First-principles data

We ran r2SCAN on Ge1 La4 N2 (#63) and found that its E_form is -1.15 eV/atom.
When Hg1 Mo1 O4 (#15) (element: O) is calculated with r2SCAN+U, the energy to create one oxygen vacancy on a crystal facet is 2.69 eV.
We ran r2SCAN on the (100) surface of Al1 Ge1 Mo1 (#22) and found that its E_surf is 2.18 J/m2.
We ran r2SCAN on Al2 Ge1 Mg1 P4 (#31) and found that its density is 2.68 g/cm³, its signed distance to the hull of all other phases (positive above) is 10 meV/atom and its cohesive energy (E_coh) is 3.86 eV/atom.